compound	symmetry	theory	result
Y2CuZnP2O2	P-4m2	DFT-PBEsol	atomic volume 15.4 Å^3/atom
orthorhombic TiAgCuFr2Se4	C222	DFT-PBEsol	ΔHf -0.92 eV/atom